Calculated properties

r²SCAN run on (210) Nb1 P1 Zr1 surface (Pnma, no. 62) finished: specific surface energy = 2.00 J m-2
r²SCAN run on (010) anticotunnite Rb2S surface finished: specific surface energy = 0.28 J m-2